First-principles data

metal-insulator-metal stack (amorphous HfO2, TiN(001) electrodes, O excess of 5.2 atoms/nm²), interstitial C (in the electrode's outer plane; nearest its centre are C at 0.0 Å, N at 1.3 Å and Ti at 2.0 Å) in a stack / PBEsol on r2SCAN geometries (remark: atoms' shifts narrowly missed their lab check; one small model of the interface; the stack has a lower, rebuilt form; includes a wider rearrangement of the stack; atoms move off their sites) / defect-induced ΔE_B(N 1s) (initial state, one atom 3.0 Å from the defect center, 3rd highest of 3 distinct values there): -0.36 eV / defect-induced initial-state N 1s binding-energy shift for one atom 3.0 Å from the defect center (2nd highest value among 3 site types at that distance): -0.15 eV / defect-induced N 1s XPS binding energy shift in the initial-state approximation for the one atom of the highest-valued of 3 types located 3.0 Å from the center of the defect: 0.01 eV / defect-induced ΔE_B(N 1s) (initial state, one atom 3.1 Å from the defect center, 3rd highest of 3 distinct values there): -0.35 eV / initial-state N 1s binding-energy shift caused by the defect (mean over 3 atoms 3.1 Å from the defect's centre, the 2nd highest in value of 3 sorts there): -0.05 eV / defect-induced N 1s XPS binding energy shift in the initial-state approximation for the one atom of the highest-valued of 3 types located 3.1 Å from the center of the defect: 0.01 eV